SrMo2O4(AsO4)2 (P21/c) by DFT-r2SCAN -> B/G 1.81, longitudinal speed of sound 4.91 km/s, speed of sound (transverse waves) 2.77 km/s, vm 3.09 km/s, characteristic Debye temperature Θ 381 K, amorphous limit of the lattice thermal conductivity 1.0 W m-1 K-1